First-principles data

| formula | space group | system | theory | result |
|---|---|---|---|---|
| Tl₂KRbBrCl₃ | Pm | - | r2SCAN | volume 35 Å3/atom |
| In₄SSe | C2/m | -1% biaxial strain in the (001) plane | PBEsol | density of states within about 0.2 eV of the Fermi energy 0.312 states/eV per atom; E_strained − E_unstrained 0.582 meV/atom; average in-plane stress (tensile positive) -0.386 GPa |